r²SCAN+rVV10 gives ZnCd2CaTe4 in I-4 (remark: with most of the surface rearranged) an elongation ratio of the Wulff shape of 1, a flatness of the Wulff polyhedron of 1.04, a largest {hkl} Wulff area fraction of 63 %, a weighted surface energy γ̄ (Wulff shape) of 0.38 J/m2, a formation energy of a 5 nm nanoparticle of -0.642 eV per atom and a Wulff shape sphericity Ψ of 0.91.

r2SCAN meta-GGA predicts that the AlMoHf(110) surface in Cmcm has a work function φ of 4.48 eV.

r2SCAN meta-GGA gives the (110) surface of Y3BCl3 in I4132 a r2SCAN-calculated energy of nondissociative adsorption of H2 of -0.23 eV.

r²SCAN, against HSE06's band edges predicts that N in an interstitial position (N_i) in yttrium gallium garnet (Y3Ga5O12) has a defect donor level below the conduction band edge of 3.35 eV, an acceptor energy level EA measured from the top of the valence band of 3.30 eV and a deepest defect level measured from the nearest band edge of 2.05 eV.

r2SCAN meta-GGA gives MgCa3Te4 in Cmmm a mass per unit volume of 4.39 g/cm³, an energy above the convex hull of competing phases of 39 meV per atom and an atomization energy per atom of 3.80 eV per atom.

r2SCAN meta-GGA gives Fe7Al in P4/mmm a bulk elastic modulus of 166 GPa.

HSEsol gives In2Se2S in I41md a calculated lowest direct bandgap of 2.30 eV, a bandgap calculated with spin–orbit coupling (SOC) of 2.23 eV, a mass per unit volume of 4.23 g/cm³ and an energy above the convex hull of competing phases of 51 meV per atom.

DFT-LDA predicts that IrZr2 in I4/mcm has a mass per unit volume of 10.80 g/cm³, an energy above the convex hull of competing phases of 5 meV per atom and a density of states at the Fermi level of 1.27 per eV per atom.

HSE06 hybrid DFT gives BaCe2EuO6 in Pmc21 a calculated lowest direct bandgap of 1.49 eV, a mass per unit volume of 6.78 g/cm³ and an energy above the convex hull of competing phases of 56 meV per atom.

HSE06 hybrid DFT predicts that ordered Ge0.125Si0.875O2 in Immm has a bandgap calculated with spin–orbit coupling (SOC) of 6.70 eV.

r2SCAN meta-GGA predicts that the Ga2Fe6B(10-10) surface in P-62m has an energy of oxygen adsorption with the regularized-restored SCAN (r²SCAN) functional of -0.76 eV, an energy of nitrogen adsorption with the regularized-restored SCAN (r²SCAN) functional of -0.52 eV and an E_ads(N) − E_ads(O) (r2SCAN) of 0.241 eV.

HSE06+D3 predicts that GeSiSe3 in P21/c has a V/N of 24.2 Å³ per atom.

HSE06 hybrid DFT predicts that CuEr2KSe4 in Cmcm (remark: 4f levels left out) has a calculated bandgap energy of 1.75 eV.

BEEF-vdW against the same mixture relaxed again predicts that Zr3Al3C in Fd-3m (compare: mixture) has a reaction energy for formation from competing phases with the BEEF-vdW functional of 64 meV per atom.

HSE06 hybrid DFT predicts that InLiTeSe in I212121 has a calculated bandgap energy of 2.40 eV.

r²SCAN+rVV10 predicts that Bi8Ni3Y4 in P-4m2 has a net spin moment of 0.00 μB per atom.

r²SCAN+rVV10 predicts that PdBi7Sb24S48 in P1 has a V/N of 24.9 Å³ per atom.

r2SCAN meta-GGA gives Bi4Ba3Li4 in Immm a bulk elastic modulus of 30 GPa.

OFR2 gives Fe5IrSi2 in P-4m2 a V/N of 11.3 Å³ per atom.

r2SCAN meta-GGA gives Ni5B3 in I4/mcm a calculated bandgap energy of 0.00 eV.

RPBE predicts that SnCu8 in I4/mmm (remark: relaxed again to a volume 8% larger than its try's) has an E_ads(C) from RPBE of 2.98 eV.

derived from a search for surface states (r²SCAN) gives Ag2InGaSeS3 in P1 (remark: may differ on a face or cut of like energy) a fraction of the bulk semilocal band gap retained at the surface of 100 %.

HSE06 hybrid DFT predicts that ZnAg2SiSe4 in Pc has a calculated bandgap energy of 2.07 eV.

r²SCAN+rVV10 predicts that SnCdAg2Te3S in P1 has a bulk elastic modulus of 45 GPa.